Compound; Symmetry; Functional; Mean Ti–neighbor distance (4 nearest neighbors) [Å]
titanium orthosilicate; C2, monoclinic; DFT (PBE); 1.815